DFT results

Q: What does r2SCAN meta-GGA give for the point defect Cr_{In} in InAl₃As₄ (indium aluminum arsenide) (No. 215) (atomically ordered alloy)?
A: The local moment on the Cr atom (charge -1, in its PAW sphere) is 3.30 μB and the local moment on the Cr atom (charge -2, in its PAW sphere) is 3.58 μB.